Formula & Symmetry & Method & Result \\
\hline
tetragonal Ti$_3$Mo$_4$ & I4/mmm, no. 139 & PET-MAD-S 1.6 (machine-learned potential) & elastic constant C44 29.85 GPa; Poisson's ratio (Hill average) 0.379; longitudinal speed of sound in a polycrystal 5.178 km/s; transverse speed of sound in a polycrystal 2.283 km/s; elastic Debye temperature 305.0 K \\
Hf4FeGa & P4/mcc & DFT-PBEsol & formation energy -0.3 eV per atom \\